Simulation summary

| Formula | Symmetry | Method | Remark | Formation energy from the elements [eV/atom] |
|---|---|---|---|---|
| CoPdCu | P3̄m1 | MACE-MPA-0 (machine-learned potential) | - | 0.11 |
| PdFePtNi | Pmmm | DFT-PBE | - | -0.14 |
| Ga₂AlBP₄ | Cm | DFT-r2SCAN | - | -0.42 |
| ZrSSe | P3m1 | optB88-vdW | - | -1.65 |
| Sr₂BiNbO₆ | I4/m | TPSS | doubtful: it includes the strain energy of another functional's geometry | -2.50 |
| Na2TaNbO6 | R3 | AM05 | doubtful: it includes the strain energy of another functional's geometry | -2.53 |
| In₂Ga₂P₃As | Pmm2 | PET-MAD-S 1.6 (machine-learned potential) | - | -0.41 |
| Ag₅CuSb₂ | Pmm2 | DFT-PBE | - | 0.06 |
| InNbO₄ | I4̄m2 | r²SCAN+rVV10 | doubtful: it includes the strain energy of another functional's geometry | -2.50 |
| K₄CdP₂ | R3̄m | PBEsol+D3 | doubtful: it includes the strain energy of another functional's geometry | -0.34 |
| YCo₃AlSi | P6₃/mmc | DFT-PBE | - | -0.55 |
| ZrTa | Cmmm | DFT-PBE | - | 0.15 |